DFT results

At the r2SCAN meta-GGA level, hexagonal Zr5CuSn3 (P63/mcm, #193) (+1.5% uniaxial strain along [0001]) shows a mean transverse strain of -0.274 %. At the DFT-LDA level, SrCaZrTiO6 (P-42c) (+2% uniaxial strain along [001]) shows a mean transverse strain of -0.574 %.